First-principles data

Formula  Symmetry  System  Method  Remark  Result
K2TeSe2  Cmc2_1, orthorhombic  -  r2SCAN+rVV10  -  theoretical lowest direct bandgap 1.09 eV; theoretical energy gap including spin-orbit interaction 0.84 eV
Cu6Zn6Sn  Immm  -  r2SCAN  -  ρ × λ (worst axis) 16.4 ×10⁻¹⁶ Ω m²
BaCuBi2  Cmcm, orthorhombic  -  r2SCAN+rVV10  -  λ at the reflectance dip 520 nm; reflectivity at the dip wavelength 41 %
Tl2Ce2NpS6  C2/m, monoclinic  -  r2SCAN+rVV10  -  cerium site moment 0.95 μB; neptunium site moment 3.00 μB
BaPdRhO6  P312, trigonal  -  r2SCAN shifted to the HSE06 gap  -  theoretical absorption onset relative to the band gap 0.22 eV; absorption threshold for vertical transitions at α = 10 μm⁻¹ 1.53 eV; optical absorption coefficient for vertical transitions at a wavelength of 589 nm 28 per μm; theoretical maximum power conversion efficiency of a 0.5 μm thick solar cell from direct absorption 25.3 %
ordered Mg2PtIn0.5Ga0.5  P-6m2, hexagonal  -  r2SCAN  -  λ at the reflectance dip 400 nm; reflectivity at the dip wavelength 41 %
Li4IrTcO6  C2, monoclinic  -  r2SCAN shifted to the HSE06 gap  -  theoretical absorption onset relative to the band gap 0.03 eV; absorption threshold for vertical transitions at α = 10 μm⁻¹ 2.34 eV; optical absorption coefficient for vertical transitions at a wavelength of 589 nm 2.2 per μm; theoretical maximum power conversion efficiency of a 0.5 μm thick solar cell from direct absorption 22.4 %
ErVB4  Pbam, orthorhombic  -  r2SCAN  -  shear modulus 210 GPa; Young's modulus (Y) 478 GPa; Poisson ratio 0.14; volumetric mass density 7.38 g/cm³; bulk modulus B 219 GPa; universal anisotropy index A^U 0.15
Y3MgAgAu2Ga2  Amm2, orthorhombic  -  r2SCAN  -  Ga 4s PDOS per atom integrated over occupied states 1.3; occupied Ga 4s band centre relative to E_F -6.37 eV; Ga 4p PDOS per atom integrated over occupied states 2.6; occupied Ga 4p band centre relative to E_F -2.46 eV
ZrNbGe  I4/mmm, tetragonal  -  r2SCAN  metallic, and in good metals electrons carry most of the heat  B/G ratio 2.25; speed of sound (longitudinal) 5.63 km s⁻¹; sound velocity v_T (shear mode) 2.98 km s⁻¹; average sound speed v_avg 3.33 km s⁻¹; θ_Debye 374 K; theoretical minimum κ_L 0.92 W m⁻¹ K⁻¹
CuAlI2Br2  C2, monoclinic  -  r2SCAN+rVV10  -  density of states effective mass for electrons 0.36 m₀; conduction band effective density of states N_c at 300 K 5.5e+18 per cm³; energy separation between the two lowest conduction bands 0.68 eV; effective hole mass 3.0 m₀; hole density-of-states effective mass 7.0 m₀; N_V (300 K) 4.6e+20 per cm³
Ba2PaO3N  Immm  -  r2SCAN + SOC  -  spin splitting of the valence band 0.00 meV; linear-in-k valence-band spin-splitting parameter 0.00 eV Å; spin-orbit-induced spin splitting in the conduction band 0.00 meV; spin-splitting parameter α of the conduction band 0.00 eV Å
PdSeO3  P21/m  -  r2SCAN+rVV10  -  B/G ratio 2.21; speed of sound (longitudinal) 3.08 km s⁻¹; sound velocity v_T (shear mode) 1.63 km s⁻¹; average sound speed v_avg 1.83 km s⁻¹; θ_Debye 220 K; theoretical minimum κ_L 0.58 W m⁻¹ K⁻¹
Rh4PdGa3  P4/mmm, tetragonal  -  r2SCAN  -  μ_0M_s 0.11 T; electron spin polarisation at ε_F -39 %
CsAgYBr5  C2/c  -  HSE06  -  theoretical band gap 4.16 eV
Tl3YNp2Se6  C2/m, monoclinic  -  r2SCAN+rVV10  -  average atomic basin volume of thallium from Bader analysis 31.1 Å³; average atomic basin volume of yttrium from Bader analysis 15.5 Å³; average atomic basin volume of neptunium from Bader analysis 22.2 Å³; average atomic basin volume of selenium from Bader analysis 33.6 Å³
CaZn4  I4/mmm, tetragonal  -  r2SCAN  -  ΔE_f -0.19 eV per atom
La2Mg4IrPt  Amm2, orthorhombic  -  r2SCAN  -  bulk modulus B_0 64 GPa
K2MoCl6  C2/m, monoclinic  -  r2SCAN+U+rVV10  -  theoretical band gap 1.20 eV
monoclinic CsH2PO4  P2_1/m, monoclinic  -  r2SCAN  -  theoretical lowest direct bandgap 6.09 eV
FeIrBr6  P-31c, trigonal  -  r2SCAN+U+rVV10  -  Curie–Weiss temperature -46 K
Sr2PdP2  C2/m  -  r2SCAN  -  Re(ε) at 633 nm 6.8; imaginary part of the dielectric function at 633 nm 8.3
CsNaLaCl5  C2/c, monoclinic  -  r2SCAN+rVV10  -  ΔE_f -2.48 eV per atom
Ba2NiRuO6  R-3m  99Ru Mössbauer spectrum  r2SCAN  -  average isomer shift relative to Ru metal 0.22 mm/s
SrNi2In3  Cmcm, orthorhombic  -  r2SCAN  -  Drude plasma frequency 3.71 eV; rms Fermi velocity ⟨v_F²⟩^(1/2) 4.37 ×10⁵ m/s; electrical resistivity times electron MFP 17.1 ×10⁻¹⁶ Ω m²; minimum plasma frequency 3.18 eV; maximum plasma energy ħω_p 4.16 eV; resistivity scaling figure of merit ρλ for the best axis 14.2 ×10⁻¹⁶ Ω m²
LaNiPt4  P6/mmm, hexagonal  -  r2SCAN  -  μ_0M_s 0.054 T; electron spin polarisation at ε_F 5 %
Ba3PdAu  C2/m, monoclinic  -  r2SCAN  -  interband ε_2 averaged over 800–2500 nm 27
NaGe3P3  Pmc2_1, orthorhombic  -  r2SCAN + SOC  -  spin splitting of the valence band 0.00 meV; spin-orbit-induced spin splitting in the conduction band 0.00 meV
CsPu2Cl6  C2/m, monoclinic  -  r2SCAN+U  -  ΔE_f -2.40 eV per atom
Ca3MgI2Br6  C2/m  -  r2SCAN+rVV10  -  energy above the hull (EAH) 44 meV atom⁻¹; cohesive energy of the solid 3.68 eV per atom; volumetric mass density 3.70 g/cm³; SOC-corrected formation energy -1.987 eV per atom
Gd4N2S3  C2/m  -  r2SCAN  -  energy above the hull (EAH) 0.0 meV atom⁻¹; cohesive energy of the solid 6.00 eV per atom; volumetric mass density 6.34 g/cm³
MnCoCuZn  F-43m, cubic  -  r2SCAN  -  Drude plasma frequency 6.37 eV; rms Fermi velocity ⟨v_F²⟩^(1/2) 8.35 ×10⁵ m/s; electrical resistivity times electron MFP 11.0 ×10⁻¹⁶ Ω m²; current spin polarisation P 85 %